First-principles data

| Compound | System | Theory | Remark | log10(k_des/s⁻¹) at 200 °C | log10(k_des/s⁻¹) at 300 °C | log10(k_des/s⁻¹) at 400 °C |
|---|---|---|---|---|---|---|
| NHNH adsorbed on Ni(111) | - | detailed balance with unit sticking on rev-vdW-DF2 | this method missed its lab check on binding energies | -2.6 | 0.8 | 3.2 |
| atomic Zn adsorbate/Ru(0001) system | - | detailed balance with unit sticking on rev-vdW-DF2 | this method missed its lab check on binding energies | -3.3 | -0.3 | 1.8 |
| HCl adsorbed on Mo/N-terminated β-Mo2N(001) | - | detailed balance with unit sticking on optB88-vdW//rev-vdW-DF2 | the same calculation in rev-vdW-DF2 missed its lab check on binding energies; some starts fell apart, so it may be short-lived | 9.5 | 10.2 | 10.7 |
| SiO adsorption on Ru/Si-terminated CsCl-type RuSi(110) | - | detailed balance with unit sticking on r2SCAN+rVV10//rev-vdW-DF2 | the same calculation in rev-vdW-DF2 missed its lab check on binding energies; a pose that displaces a surface atom is lower | -8.3 | -4.2 | -1.3 |
| AlH2(N(CH3)2) adsorbed on Al-terminated γ-TiAl(110) | - | detailed balance with unit sticking on optB88-vdW//rev-vdW-DF2 | the same calculation in rev-vdW-DF2 missed its lab check on binding energies | -5.2 | -1.2 | 1.6 |
| Si-terminated MoSi2(10-11) slab (hexagonal bulk structure) with MoI3 adsorbed | - | detailed balance with unit sticking on optB88-vdW//rev-vdW-DF2 | the same calculation in rev-vdW-DF2 missed its lab check on binding energies; the surface itself rearranges; some starts fell apart, so it may be short-lived | -26.4 | -18.6 | -13.1 |
| CH3NCH2 adsorbed on Hf/N-terminated HfN(100) | - | detailed balance with unit sticking on r2SCAN+rVV10//rev-vdW-DF2 | the same calculation in rev-vdW-DF2 missed its lab check on binding energies; the program warned about an electronic state | -8.5 | -4.1 | -1.0 |
| AlCl3 adsorbed on Rh(211) | - | detailed balance with unit sticking on optB88-vdW//rev-vdW-DF2 | the same calculation in rev-vdW-DF2 missed its lab check on binding energies; some starts fell apart, so it may be short-lived | -14.0 | -8.7 | -5.1 |
| CF3CHO adsorbed on Ir(211) | - | detailed balance with unit sticking on RPBE//rev-vdW-DF2 | the same calculation in rev-vdW-DF2 missed its lab check on binding energies | 7.7 | 9.5 | 10.7 |
| HF on the Si-terminated C49-TiSi2(021) surface (a < c < b) | - | detailed balance with unit sticking on rev-vdW-DF2 | this method missed its lab check on binding energies | 11.7 | 12.0 | 12.3 |
| CoF2 adsorbed on Si-terminated CoSi2(111) | - | detailed balance with unit sticking on rev-vdW-DF2 | this method missed its lab check on binding energies; some starts fell apart, so it may be short-lived | -14.0 | -8.7 | -4.9 |
| CH3CH2I/Mo(110) | - | detailed balance with unit sticking on rev-vdW-DF2 | this method missed its lab check on binding energies | 1.6 | 4.1 | 5.8 |
| SiO adsorbed on Ni/Si-terminated NiSi(111) | - | detailed balance with unit sticking on rev-vdW-DF2 | this method missed its lab check on binding energies | -15.4 | -9.7 | -5.8 |
| Al(N(CH3)2)Br2 fragment on the aluminum/Sc-terminated Al3Sc(111) surface | - | detailed balance with unit sticking on rev-vdW-DF2 | this method missed its lab check on binding energies | -2.9 | 0.8 | 3.3 |
| SiCl3I on Si-terminated HfSi(210) (b < c < a setting) | - | detailed balance with unit sticking on r2SCAN+rVV10//rev-vdW-DF2 | the same calculation in rev-vdW-DF2 missed its lab check on binding energies; an adsorbate has partly split | -4.8 | -1.1 | 1.4 |
| Al[CH3CH(CH2)CH3]3 adsorbate on CoAl(110) with mixed Al/Co termination | - | detailed balance with unit sticking on rev-vdW-DF2 | this method missed its lab check on binding energies; some starts fell apart, so it may be short-lived | -0.7 | 2.8 | 5.2 |
| CH3OH on N/Ti-terminated TiN(100) | - | detailed balance with unit sticking on rev-vdW-DF2 | this method missed its lab check on binding energies | 9.3 | 10.4 | 11.2 |
| C2H2 on Si-terminated TiSi(210) (b < c < a setting) | - | detailed balance with unit sticking on RPBE//rev-vdW-DF2 | the same calculation in rev-vdW-DF2 missed its lab check on binding energies | -1.3 | 1.9 | 4.2 |
| AlBrCl2 adsorbed on Al-terminated Al3Ta(110) | - | detailed balance with unit sticking on RPBE//rev-vdW-DF2 | the same calculation in rev-vdW-DF2 missed its lab check on binding energies | 2.3 | 4.9 | 6.6 |
| Ni(EtCp)2 adsorbed on Al/Ni-terminated NiAl(110) | - | detailed balance with unit sticking on rev-vdW-DF2 | this method missed its lab check on binding energies | 8.6 | 10.3 | 11.5 |
| chd adsorbed on Al-terminated RuAl(100) | chd: 1,3-cyclohexadiene | detailed balance with unit sticking on optB88-vdW//rev-vdW-DF2 | the same calculation in rev-vdW-DF2 missed its lab check on binding energies | -0.8 | 2.5 | 4.8 |
| SiI3CH2CHCH2 adspecies on the Si-terminated (011) surface of IrSi (cell axes b < a < c) | - | detailed balance with unit sticking on rev-vdW-DF2 | this method missed its lab check on binding energies | 3.7 | 6.6 | 8.5 |
| SiHCl3/NiSi2(111) (Si-terminated) | - | detailed balance with unit sticking on rev-vdW-DF2 | this method missed its lab check on binding energies | 12.3 | 12.9 | 13.2 |
| SiH2F2 adsorbed on Si-terminated Mo3Si(110) | - | detailed balance with unit sticking on rev-vdW-DF2 | this method missed its lab check on binding energies | 2.1 | 4.7 | 6.5 |
| SiBrI3* on Si-terminated t-WSi2(112) | - | detailed balance with unit sticking on rev-vdW-DF2 | this method missed its lab check on binding energies; an adsorbate has partly split; some starts fell apart, so it may be short-lived | -5.5 | -1.7 | 0.9 |
| SiCl2F2/TaSi2(10-12) (Si-terminated) | - | detailed balance with unit sticking on optB88-vdW//rev-vdW-DF2 | the same calculation in rev-vdW-DF2 missed its lab check on binding energies | 12.1 | 12.7 | 13.1 |
| AlF3 adsorbed on Al/Ir-terminated IrAl(110) | - | detailed balance with unit sticking on optB88-vdW//rev-vdW-DF2 | the same calculation in rev-vdW-DF2 missed its lab check on binding energies | -6.6 | -2.5 | 0.3 |
| SiH3N(CH3)2/Mo5Si3(110) (Si-terminated) | - | detailed balance with unit sticking on rev-vdW-DF2 | this method missed its lab check on binding energies; some starts fell apart, so it may be short-lived | 1.9 | 4.6 | 6.5 |
| SiFI3 adspecies on the Si-terminated (011) surface of PtSi (cell axes b < a < c) | - | detailed balance with unit sticking on rev-vdW-DF2 | this method missed its lab check on binding energies; a pose with a barely broken bond is lower; some starts fell apart, so it may be short-lived | 11.2 | 12.2 | 12.9 |
| SiHF3* on the Ni-terminated δ-Ni2Si(100) surface (axes b < a < c) | - | detailed balance with unit sticking on RPBE//rev-vdW-DF2 | the same calculation in rev-vdW-DF2 missed its lab check on binding energies; some starts fell apart, so it may be short-lived | 12.2 | 12.9 | 13.3 |
| cyclo[CH2CH2CH2CHCH] adsorbed on W(110) | - | detailed balance with unit sticking on optB88-vdW//rev-vdW-DF2 | the same calculation in rev-vdW-DF2 missed its lab check on binding energies | -1.3 | 2.1 | 4.4 |
| AlI/Al3Ti(110) (Al-terminated) | - | detailed balance with unit sticking on optB88-vdW//rev-vdW-DF2 | the same calculation in rev-vdW-DF2 missed its lab check on binding energies | -5.7 | -1.9 | 0.7 |